* Rb2Al2Se3S (space group P1, triclinic), under 4 GPa: hybrid DFT (HSE06) calculated Eg^dir 4.204 eV